volume diffusion of N in fcc Ir | PBEsol (remark: the same calculation in r2SCAN missed its lab check) | Em of interstitial N 2.10 eV
monoclinic HfO2(-111) with hydroxyl coverages of 2.3 OH/nm² (terminal) and 2.3 OH/nm² (bridging), reaction (O)2Hf(NMe2)2* + H2O → (O)2Hf(NMe2)(OH)* + HNMe2 (co-reactant's ligand exchange; following O-H* + Hf(NMe2)4 → O-Hf(NMe2)3* + HNMe2 and then O-H* + O-Hf(NMe2)3* → (O)2Hf(NMe2)2* + HNMe2; the grafted Hf is bonded to four O of the surface), 1.31 nm² supercell | RPBE//r2SCAN+rVV10 (remark: r2SCAN+rVV10 missed its lab check on barriers; the barrier may be largely the molecule's release from another site) | forward activation energy, maximum minimum-to-transition-state rise 0.54 eV | apparent activation energy (TS relative to the separated reactants) -0.07 eV | ΔE‡_rev, largest rise from a minimum to a saddle 1.04 eV
Ge dangling bond (backed by two Si and one Ge) with added OH near the interface of SiO2 on relaxed Si0.75Ge0.25(001), 0.9 angstroms inside the Si0.75Ge0.25 from interface 1 | r2SCAN (remark: one site in one model; this method missed its lab check) | O-H bond distance, charge state 0 0.964 Å | harmonic O-H stretch wavenumber, charge state 0 3785 cm-1 | anharmonic oxygen-hydrogen stretching wavenumber, charge 0 3613 cm-1 | harmonic ω(O-D) at charge state 0 2755 cm-1 | anharmonic ν(O-D), q = 0 2664 cm-1
GaInO4Zn (space group R3m), O vacancy, ordered model, O site with 1 Ga and 3 In nearest neighbors, neutral defect density 1e20 cm⁻³, isotropic average | r2SCAN + T-matrix and Boltzmann transport (remark: this method missed its lab check; the real, disordered material conducts heat much less well; probably a little high, from the phonon mesh; a lower structure may have been missed; this charge state may not be the stable one) | added lattice thermal resistivity Δ(1/κL) at 300 K 17 m K/kW
SiO2/Si(001) stack compressed biaxially by 1.5%, Si atom (bonded to 1 H at 1.47 Å, 1 O at 1.65 Å and 2 Si at 2.28 to 2.31 Å; bonded to the added O; 1.2 Å into the Si from the interface) at interstitial O (charge 0; 0.1 Å into the Si from the interface) in a stack | r2SCAN ΔSCF on HSE06 geometries (remark: atoms' shifts narrowly missed their lab check; one small model of the interface; the frozen core made Si's shifts 12% too large in test molecules) | Si 2p chemical shift relative to the same atom in the absence of the defect 0.91 eV
α-cristobalite SiO2(101) with a single-silanol density of 4.9 nm⁻², band of the bend of OH bonded to Al (mixed with the symmetric Al-O stretch of OH bonded to Al; skeletal bend at Al bonded to four O; the higher in wavenumber of 2 such; one mode per cell) at the reacting site before the step Al-O-H* + HfCl4 → Al-O-HfCl3* + HCl (earlier: AlMe3 monomer binds at O-H and loses Me as CH4, then H2O replaces the grafted group's Me with OH, releasing CH4 (twice)), 1.6 nm² surface cell | r2SCAN+rVV10 (remark: less sure, as it couples to atoms that were held) | contribution of the assigned motion to the band 33 %
amorphous In-Ga-Zn-O (In:Ga:Zn = 2:1:1), Zn atom (bonded to 4 O; 3.49 Å from the defect) at interstitial H (charge -1; as H on metal; nearest metals In at 1.8 Å, In at 2.7 Å, Zn at 2.8 Å, Zn at 2.9 Å and Zn at 3.5 Å) | r2SCAN (remark: such values missed their lab check; a learned potential made the glass; usually not the lowest form at this charge) | ⁶⁷Zn quadrupolar coupling constant C_Q 21.5 MHz | electric-field-gradient (EFG) asymmetry η 0.89
wurtzite AlN (space group P63mc), Li on Al's site, charge 0, spin 1, about Cs symmetry, nucleus: Al with 4 N at 1.87 to 1.91 Å, 1.91 Å from the atom with the most spin | HSE06 (remark: the isotropic part lacks core polarization) | aluminum-27 A-tensor principal value closest to zero -10.4 MHz | principal ²⁷Al hyperfine coupling of second-largest magnitude -12.3 MHz | largest-magnitude principal component of A(²⁷Al) -12.5 MHz